Cs<sub>2</sub>Se<sub>3</sub> in Cmc2<sub>1</sub>, #36; r2SCAN; E<sub>f</sub>: -1.0 eV atom⁻¹
NiSiP<sub>2</sub> in I-42d, #122; r2SCAN; E<sub>f</sub>: -0.3 eV atom⁻¹
Na<sub>9</sub>H<sub>4</sub>F<sub>5</sub> in Pmmn, #59; HSE06+D3; calculated band gap: 5.4 eV
YbPdTl in P-62m, #189; PBEsol; isochoric thermal pressure coefficient γ<sub>V</sub> at 300 K calculated with PBEsol: 3.40 MPa/K
CuGe<sub>2</sub>N<sub>3</sub> in Cmc2<sub>1</sub>, #36; r2SCAN; m<sub>e</sub>*: 0.20 m0
Mg<sub>2</sub>Hg<sub>2</sub>In in I4mm, #107; r2SCAN; volume per atom: 22 Å³ per atom
KBeBO<sub>3</sub> in Cc, #9; r2SCAN+rVV10 (remark: without LO-TO splitting); highest-frequency Γ mode without LO–TO splitting: 1415 1/cm
anti-NiAs-type RhB; r2SCAN+rVV10; highest plasma frequency ω<sub>p</sub> in any direction: 5.32 eV; maximum-to-median ratio of the three principal plasma frequencies: 1.1
KPd<sub>2</sub>Se<sub>3</sub> in P-3m1, #164; optB86b-vdW; crystallographic density D<sub>x</sub>: 5.38 g cm⁻³; energy above the lowest-energy combination of other phases: 14 meV per atom
Ca2AgPCl2 in P63/mmc; r2SCAN+rVV10; E<sub>f</sub>: -1.8 eV atom⁻¹
SeS2 in P-3m1; rev-vdW-DF2; E<sub>f</sub>: 0.2 eV atom⁻¹
cubic perovskite BaNbO<sub>3</sub> in Pm-3m, #221; PBEsol; phonon-limited electrical resistivity at 300 K in the lowest-resistivity direction: 8.47 uOhm cm; maximum-to-minimum directional resistivity ratio: 1.00; line resistivity at 8 nm linewidth and 300 K (square cross-section): 18.6 uOhm cm
Y<sub>2</sub>PBr<sub>2</sub> in P-3m1, #164; rev-vdW-DF2; volume per atom: 27 Å³ per atom
ThNiAsPo2 in Cmcm; r2SCAN+rVV10; E<sub>f</sub>: -0.7 eV atom⁻¹
Ca<sub>4</sub>IrN<sub>3</sub> in P2<sub>1</sub>/m, #11; PBEsol; minimum plasma frequency over all directions: 0.08 eV; free-carrier plasma frequency along the direction where it is highest: 5.84 eV; rms group velocity of electrons at the Fermi energy: 8.62 10⁵ m/s; electron mean free path–resistivity product λρ_0: 37.2 10⁻¹⁶ Ω m²; best-axis ρλ product: 12.4 10⁻¹⁶ Ω m²; charge-current spin polarization P<sub>j</sub> (majority spin positive): 0.0 %
BeBrCl in Cmmm; r2SCAN+rVV10; lowest optic-mode frequency ω<sub>opt</sub>,min: 27 1/cm; highest Γ-point phonon frequency including LO–TO splitting: 650 1/cm; total width Δω of the hyperbolic spectral ranges: 192 1/cm; ω<sub>min</sub> of the polar optical modes: 410 1/cm
BaAu2H2 in P6/mmm; a learned potential, on a structure that the potential relaxed and DFT didn't; equilibrium volume V<sub>0</sub> from ML force field relaxation only (no DFT relaxation): 16.12 Å³ per atom; formation energy from a machine-learning potential on its own relaxed structure without DFT relaxation: -0.317 eV atom⁻¹; ΔE<sub>MLIP</sub> vs. competing phases (MLIP-relaxed, not DFT-relaxed): 99 meV per atom
LaMgSn in I4/mmm, #139; r2SCAN; calculated band gap: 0.0 eV
CsAgBr<sub>2</sub> in Cmcm, #63; a fit to the RPA's screening (on r2SCAN's bands); screening parameter μ: 1.22 Å⁻¹
TaNb in Cmme, #67; r2SCAN; crystallographic density D<sub>x</sub>: 12.60 g cm⁻³; energy above the lowest-energy combination of other phases: 5 meV per atom; crystal binding energy relative to isolated atoms: 7.20 eV atom⁻¹; D(E<sub>F</sub>): 1.36 per eV per atom
NaZn<sub>3</sub>ScO<sub>5</sub> in P3m1, #156; a calculation of effective masses (r2SCAN on HSE06's structure, without spin-orbit coupling) (remark: or more); maximum eigenvalue of the hole effective-mass tensor: 50 m0
ErAlWO6 in P312; PBEsol, fully quasi-harmonic; mean linear thermal expansion coefficient at 300 K (full QHA, PBEsol): 4.9 ppm/°C
rhombohedral BiAlO<sub>3</sub>; DD-r2SCANH with spin-orbit coupling; calculated band gap: 4.3 eV
K<sub>2</sub>AuBi in Cmcm, #63, temperature: 600, doping: 19; scattering in proportion to the density of states in r2SCAN; Seebeck coefficient at 600 K and an electron concentration of 10¹⁹ cm⁻³ (scattering rate proportional to the DOS): -236 uV/K; p-type Seebeck coefficient S (10¹⁹ cm⁻³, 600 K, DOS-proportional scattering): 414 uV/K
RbMgCl<sub>3</sub> in P6<sub>3</sub>/mmc, #194; r2SCAN+rVV10; net magnetization: 0.0 μB/atom
2H-LiNbS<sub>2</sub> in P6<sub>3</sub>/mmc, #194; r2SCAN+rVV10; net magnetization: 0.0 μB/atom
Hf<sub>6</sub>NiSb<sub>2</sub> in P-62m, #189; LDA; E<sub>f</sub>: -0.5 eV atom⁻¹
RbLiCdO2 in C2/m; r2SCAN; m<sub>e</sub>*: 0.39 m0
KCu<sub>2</sub>S<sub>2</sub> in C2/m, #12; PBE; net magnetization: 0.0 μB/atom
Ge<sub>2</sub>As<sub>2</sub>Se<sub>3</sub>S<sub>2</sub> in P-3m1, #164; r2SCAN+rVV10 (remark: without LO-TO splitting); highest-frequency Γ mode without LO–TO splitting: 285 1/cm
KPtGe in Pnma, #62; r2SCAN; volume per atom: 21 Å³ per atom
Li<sub>3</sub>MnO<sub>3</sub>F in Pmmm, #47; r2SCAN+U; volume per atom: 8 Å³ per atom